DFT results

According to r²SCAN+rVV10, WCl<sub>5</sub> adsorbed on clean Si(100)-(2×2), primitive cell, buckled dimers (coverage 0.85 per nm², reacted: split into WCl3 (on Si) and 2 × Cl (on Si), 2 W-Cl bonds opened) (remark: this method missed its lab check; other products may be lower) has a reactive adsorption energy from the gas (negative if exothermic) of -4.62 eV.
According to LAK on r²SCAN geometries, an O atom (bonded to 3 In at 2.07 to 2.15 Å) in amorphous In-Ga-Zn oxide (In:Ga:Zn = 3:1:2) (defect-free, quenched sample 5) (remark: such values missed their lab check; a learned potential made the glass) has a quadrupole coupling C_Q of ¹⁷O of 4.60 MHz.
According to r2SCAN, O replacing N complexed with C replacing Si in β-trisilicon tetranitride (charge 0, Cs symmetry, atom: the defect's C, with 3 N as neighbours) has a single-atom (Einstein) wavenumber (stiffest axis, with all other atoms held) of 978 cm-1, a single-atom (Einstein) wavenumber (middle axis, with all other atoms held) of 882 cm-1 and a single-atom (Einstein) wavenumber (softest axis, with all other atoms held) of 390 cm-1.
At the ωB97X-D3(BJ) level, gaseous SiMeI⁻ (doublet, anion of: iodo(methyl)silicon) shows a zero-point energy of 0.992 eV, a lowest harmonic wavenumber of 164 cm-1 and a highest harmonic wavenumber of 3093 cm-1.
At the HSE06 level, a vacant O site with hydrogen introduced, located close to where amorphous Al<sub>2</sub>O<sub>3</sub> meets the (001) face of bixbyite In<sub>2</sub>O<sub>3</sub> (4.7 Å inside the bixbyite In<sub>2</sub>O<sub>3</sub> layer, measured from interface 1) (remark: one site in one model; shallow levels aren't counted; the passivant doesn't stay bonded at the defect; its depth differs with its charge) shows a stable charge with the Fermi level at the VBM of bixbyite In2O3 of 3 e and a stable charge with the Fermi level at the CBM of bixbyite In2O3 of 1 e.
According to LAK with a full core hole on r²SCAN geometries, an O atom (neighbours Ga at 1.92 Å (which has 5 O), Zn at 1.97 Å (4 O), Zn at 2.06 Å (5 O), In at 2.18 Å (5 O)) in InGaZnO<sub>4</sub> in the amorphous state (quenched structure 8, no defects, broadening of 1 eV, energy axis shifted so the ZnO peak matches experiment) (remark: not checked against measurements; a learned potential made the glass) has a peak cross-section of the O K-edge absorption (1st of 4 peaks) of 1.21 Mb, a peak cross-section of the O K-edge absorption (2nd of 4 peaks) of 0.55 Mb, a peak cross-section of the O K-edge absorption (3rd of 4 peaks) of 0.58 Mb and a peak cross-section of the O K-edge absorption (4th of 4 peaks) of 0.41 Mb.
According to PBEsol, Ca-substituted anatase TiO<sub>2</sub> with 2 Ca on the Ti sublattice and 2 vacancies on the O sublattice per 8 f.u. (stress-free, lowest-energy arrangement identified) (remark: the same calculation in r2SCAN+rVV10 missed its lab check; the rutile cell is probably only metastable; the rutile cell is partly reconstructed; the anatase cell is probably only metastable; the anatase cell is partly reconstructed; these methods wrongly put other TiO2 phases below rutile) has an energy relative to the rutile phase of -165.8 meV per formula unit.
According to r²SCAN+rVV10, SiH4 adsorbed on fluorinated α-Al2O3(1-102), with 8.2 terminal F and 8.2 bridging F per nm² (coverage 0.82 per nm², intact) (remark: the surface is metastable, as it has a lower form) has a shortest nonbonded distance from adsorbate Si to surface F of 3.13 Å and a largest change in Si-H bond length on adsorption of 0.002 Å.
According to ωB97M-V/SMD//B3LYP-D4, the hydrolytic cleavage in water of the silicon–bromine bond on a halogen-etched silicon surface modeled as a Si(SiH<sub>3</sub>)<sub>3</sub>–Br cluster (associative pathway in pure water, 3 extra explicit H2O) (remark: this method missed its lab check; rough, as its top isn't a saddle) has a Gibbs energy barrier at 25 °C (largest rise from the reactants or any minimum reached first) of 22.1 kJ/mol and a log10 of the Eyring rate per bond in s⁻¹ (25 °C, in pure water) of 8.9.
At the r²SCAN-D4//ωB97X-D3(BJ) level, the gas-phase dissociative electron attachment e⁻ + SnCl2(NEtMe) → SnCl(NEtMe)⁻ + Cl (remark: not checked against measurements) shows a thermochemical threshold energy at 0 K of 1.54 eV.
At the r²SCAN ΔSCF on HSE06 geometries level, a Hf atom (bonded to 6 O at 2.03 to 2.18 Å; 6.1 Å into the amorphous HfSiO4 from the interface) in a stack of Si(001)–HfSiO<sub>4</sub> interface (remark: atoms' shifts narrowly missed their lab check; one small model of the interface; a final state kept from drawing electrons into an empty level; the frozen core made Hf's shifts 21% too large in test molecules) shows a core-level Hf 4f binding-energy shift (relative to the mean line inside the amorphous HfSiO4) of 0.34 eV.
According to TASK on r²SCAN+rVV10 geometries, a shorted capacitor of tetragonal (P4mm) BaTiO3 (001) between Pt(001) electrodes (16 cation planes thick, ending in TiO2 below and BaO above, fcc Pt strained to fit the film, abrupt single-domain model, polarized toward the top interface) (remark: not checked against measurements) has an out-of-plane electric field in the film (negative if it opposes the polarization) of 2.1 MV/cm.
According to r²SCAN ΔSCF on r²SCAN+rVV10 geometries, a surface Mo atom (bonded to 10 Mo, and to Si of the adsorbate; level with the adsorbate-free surface's top heavy atom; one of 2 alike) beside reacted SiH2 (split into SiH (on Mo) and H (on Mo)) on clean (110) surface of molybdenum (adsorbed at a surface density of 0.89 × 10¹⁴ per cm²) (remark: its lab check passed, but had no case like this; other products may be lower) has a core-level Mo 3d5/2 binding energy (from the Fermi level, calibrated to one measured line) of 227.59 eV, a core-level Mo 3d5/2 binding-energy shift (relative to the substrate's own line) of -0.31 eV, an initial-state part of the Mo 3d5/2 shift (relative to the substrate's own line) of -0.26 eV and a final-state (screening) part of the Mo 3d5/2 shift (relative to the substrate's own line) of -0.05 eV.
According to r2SCAN, a Zn atom (neighbours O at 1.95, 1.97 and 2.03 Å; H at 1.64 Å; nearest metal Zn at 2.82 Å; 1.64 Å from the defect) at an O vacancy holding one H (charge -1; as H on metal; the missing O was bonded to 2 In and 2 Zn; nearest metals Zn at 1.8 Å, In at 2.0 Å, In at 2.3 Å, Zn at 2.4 Å and Zn at 3.3 Å) in amorphous In-Zn oxide (In:Zn = 1:3) (remark: such values missed their lab check; a learned potential made the glass; it may ionize in a larger cell; metals trap two of the electrons, and in HSE06 such forms are almost never as stable as charge +1) has a quadrupole coupling C_Q of ⁶⁷Zn of 18.0 MHz and a field-gradient asymmetry η of 0.64.
According to HSE06, the Cl dopant at the O site of amorphous In-Ga-O with cation ratio In:Ga = 3:1 (in place of an O atom that was bonded to four In atoms at 2.15, 2.16, 2.17 and 2.21 Å) (remark: a learned potential made the glass; not checked against measurements; one site in one model; in a larger cell the conduction band may take its electrons) has a transition level below conduction band (+1/-1) of -0.79 eV.
At the r2SCAN level, C-alloyed polar Pca2₁ ZrO<sub>2</sub> with C on 6.25% of cation sites (fully relaxed, one Zr<sub>30</sub>C<sub>2</sub>O<sub>64</sub> special quasirandom structure (SQS), single-domain, x_1 along the long axis and x_3 along P, with P referenced to fluorite) (remark: not checked against measurements) shows a piezoelectric constant e33 of -0.75 C/m², a piezoelectric constant e31 of -1.54 C/m², a piezoelectric constant e32 of -1.37 C/m², a piezoelectric constant e15 of -0.24 C/m² and a piezoelectric constant e24 of 0.56 C/m².
At the BEEF-vdW on rescaled rev-vdW-DF2 geometries level, a single scandium solute atom on a substitutional site 2.1 Å below the (0001) surface of ruthenium (remark: the same calculation in rev-vdW-DF2 missed its lab check on pure metals) shows a substitution energy (Sc taken from solid Sc, Ru returned to solid Ru) of -0.70 eV and a segregation energy (from the like site 4.2 Å deep, negative if this site is favored) of -0.42 eV.
According to optB88-vdW//r²SCAN+rVV10, the reaction [S]* + AlMe2(OiPr) → Me* + [S]AlMe(OiPr)* (AlMe2(OiPr) = isopropoxodimethylaluminium) at a full inhibitor layer of butanethiol (bound by BuSH → C4H9* + S* + ½ H2; 2.7 per nm²) on bare W(110) (1.48 nm² cell) (remark: not checked against measurements) has a reaction energy (from the separated reactants to the adsorbed products) of 0.02 eV.
At the HSE06-D3(BJ)//r²SCAN+rVV10 level, the reaction O-H* + HfCl4 → O-HfCl3* + HCl on OH-terminated wz-CoO(0001), 5.7 bridge-bonded OH per nm², a model for cobalt's native oxide (A = 1.40 nm² per cell) (remark: not checked against measurements; other bonds change too) shows a reaction energy (from the separated reactants to the adsorbed products) of -2.34 eV, a reaction energy (from the separated reactants to the separated products) of -1.93 eV and a desorption energy of the gaseous product of 0.41 eV.
According to harmonic transition-state theory on optB88-vdW//rev-vdW-DF2, the dissociation of SiHF<sub>2</sub>* into SiHF* and F* on Si-terminated hexagonal MoSi<sub>2</sub>(10-11) (remark: the same calculation in rev-vdW-DF2 missed its lab check on barriers; the surface itself rearranges; a pose with a barely broken bond is lower) has a log10 of the forward rate constant in s⁻¹ (200 °C) of 12.6, a log10 of the forward rate constant in s⁻¹ (300 °C) of 12.6 and a log10 of the forward rate constant in s⁻¹ (400 °C) of 12.7.
According to r²SCAN + Landauer transport, the (20-23)[1-210] symmetric tilt grain boundary in hcp Ti (remark: this method missed its lab check) has a specific resistance of one spin channel alone (spin up) of 3.72 fΩ m² and a specific resistance of one spin channel alone (spin down) of 3.64 fΩ m².
According to ωB97M-V//r²SCAN+rVV10, the reaction aniline → NHPh* + H* (by N-H scission) on monoclinic HfO<sub>2</sub>(001) (aminated, bridging NH<sub>2</sub>: 3.8 nm⁻², bridging OH: 3.8 nm⁻²) (A = 1.06 nm² per cell) (remark: r2SCAN+rVV10 missed its lab check on barriers; the slab has a lower form) has an activation barrier (from the adsorbed state) of 1.01 eV and a transition-state energy (relative to the separated reactants) of -0.09 eV.
According to optB88-vdW//rev-vdW-DF2, the reaction Al(CH3CH(CH2)CH3)(CH3)* → Al(CH3)* + CH3CH(CH2)CH3* on Al-terminated Al3Ti(110) (remark: the same calculation in rev-vdW-DF2 missed its lab check; no saddle, as the path falls straight to the products) has an energy of the proposed path's top above the adsorbed reactant of 0.04 eV.
According to RPBE//rev-vdW-DF2, the surface step Ir(CH<sub>2</sub>CHCH<sub>2</sub>)<sub>2</sub>* + H* → Ir(CH<sub>2</sub>CHCH<sub>2</sub>)* + CH<sub>3</sub>CHCH<sub>2</sub>* on the (111) face of iridium (remark: this method puts whole depositions too far uphill) has a reaction energy (each species adsorbed separately) of -0.27 eV.